Calculated properties

Crystal, Space group, Case, Functional, Remark, Result
cubic gallium monoarsenide, -, "Si-vacancy pair (Si(As)–V(As)), spin magnetic moments of 1 and 0 μB in charge states +1 and 0, respectively", r²SCAN + one-dimensional multiphonon theory with HSE06 coupling, "one charge is never the lowest (negative U); one vibration describes it poorly; one charge would lose its carrier to a band; other routes probably dominate; such values missed their lab check badly, and real capture can be far faster", direct multiphonon capture cross-section at 300 K (electron capture at charge +1) 6.2e-20 cm²
the aqueous cleavage of the Ti-N bond of Ti(NH2)3-NHTi(NH2)3 (a cluster model of a nitrogen-rich nitride of Ti) by HF2⁻, -, "3 further explicit waters, etchant at 1 mol/L, a path on which the metal first binds the new group", r²SCAN-D4/SMD//B3LYP-D4, "this method missed its lab check; no saddle was found, so a constrained structure stands in for it; includes the metal's uptake of water; the metal may hold too few waters; forms with a further bridge, which can be much lower, were left out", "Gibbs energy of the second transition state relative to the separated reactants (Ti-N breaks, 25 °C) -338.8 kJ/mol"
monoclinic gallium sesquioxide, -, "N-S pair (N(O)–S(O)), charge state +3, 3-fold coordinated O site, C1 symmetry", r²SCAN, -, "bond length N-S (at the defect, 80-site cell, one k-point) 1.624 Å; net spin moment 0 μB"
hexagonal tantalum(III) nitride, No. 187, "vacancy-mediated migration of Sn, occupying the N lattice site, associated with a missing N atom", RPBE on r²SCAN geometries, not checked against measurements; a structure wasn't relaxed in its final electronic state; activation energies built on it missed their lab check, migration barrier (within the (001) plane) 4.19 eV; upper bound on the migration barrier (in all three dimensions) 5.62 eV; top of the highest hop in which the guest moves (above the lowest guest-vacancy pair) 3.46 eV